According to PBEsol+DMFT, Lu2Mn3NiSi4 (lutetium manganese nickel silicide) [C222] has a maximum PM-phase persistent d-shell moment of 1.716 Bohr magnetons and a largest equal-time local magnetic moment of any d shell of 2.459 Bohr magnetons.